DFT results

r2SCAN predicts that the 197Au Mössbauer spectrum of NbAgAu2 (space group P4/mmm) has an Au quadrupole splitting of -0.40 mm/s, an electric field gradient (EFG) V$_{zz}$ at gold nuclei of -3.81 ×10²¹ V/m² and an asymmetry parameter of the electric field gradient at Au of 0.00. r2SCAN predicts that the 193Ir Mössbauer spectrum of La2IrCuSn4 (space group Amm2) has an Ir quadrupole splitting of -0.39 mm/s, an electric field gradient (EFG) V$_{zz}$ at iridium nuclei of -2.56 ×10²¹ V/m² and an asymmetry parameter of the electric field gradient at Ir of 0.09. r2SCAN predicts that 193Ir Mössbauer spectroscopy of monoclinic CaZnIrO$_5$ (space group No. 15) has an Ir quadrupole splitting of 2.28 mm/s, an electric field gradient (EFG) V$_{zz}$ at iridium nuclei of 14.7 ×10²¹ V/m² and an asymmetry parameter of the electric field gradient at Ir of 0.12. r2SCAN predicts that the 197Au Mössbauer spectrum of La4NiAu (space group P21/m) has an Au quadrupole splitting of 2.75 mm/s, an electric field gradient (EFG) V$_{zz}$ at gold nuclei of 24.6 ×10²¹ V/m² and an asymmetry parameter of the electric field gradient at Au of 0.57. r2SCAN gives 197Au Mössbauer spectroscopy of orthorhombic BaYAuSi$_3$ (space group No. 69) an Au quadrupole splitting of 2.20 mm/s, an electric field gradient (EFG) V$_{zz}$ at gold nuclei of 20.6 ×10²¹ V/m² and an asymmetry parameter of the electric field gradient at Au of 0.16. r2SCAN predicts that the 197Au Mössbauer spectrum of Ca4AuZn2 (space group I4/mmm) has an Au quadrupole splitting of 1.75 mm/s, an electric field gradient (EFG) V$_{zz}$ at gold nuclei of 16.5 ×10²¹ V/m² and an asymmetry parameter of the electric field gradient at Au of 0.00. r2SCAN predicts that the 197Au Mössbauer spectrum of BaAuAl (space group P213) has an Au quadrupole splitting of 4.50 mm/s, an electric field gradient (EFG) V$_{zz}$ at gold nuclei of 42.4 ×10²¹ V/m² and an asymmetry parameter of the electric field gradient at Au of 0.00. r2SCAN predicts that 197Au Mössbauer spectroscopy of orthorhombic Y$_2$AuS (space group No. 63) has an Au quadrupole splitting of -3.56 mm/s, an electric field gradient (EFG) V$_{zz}$ at gold nuclei of -33.3 ×10²¹ V/m² and an asymmetry parameter of the electric field gradient at Au of 0.24. r2SCAN gives 197Au Mössbauer spectroscopy of tetragonal Ba$_2$IrAuC (space group No. 123) an Au quadrupole splitting of -0.23 mm/s. r2SCAN predicts that 197Au Mössbauer spectroscopy of tetragonal SrPtAuGa$_2$ (space group No. 129) has an Au quadrupole splitting of 1.19 mm/s, an electric field gradient (EFG) V$_{zz}$ at gold nuclei of 11.2 ×10²¹ V/m² and an asymmetry parameter of the electric field gradient at Au of 0.00. r2SCAN predicts that 197Au Mössbauer spectroscopy of hexagonal Nb$_4$AuZnC$_2$ (space group No. 187) has an Au quadrupole splitting of -4.03 mm/s, an electric field gradient (EFG) V$_{zz}$ at gold nuclei of -38.0 ×10²¹ V/m² and an asymmetry parameter of the electric field gradient at Au of 0.00. r2SCAN gives 193Ir Mössbauer spectroscopy of triclinic NiIrSe$_6$ (space group No. 2) an Ir quadrupole splitting of 1.05 mm/s, an electric field gradient (EFG) V$_{zz}$ at iridium nuclei of 6.14 ×10²¹ V/m² and an asymmetry parameter of the electric field gradient at Ir of 0.82.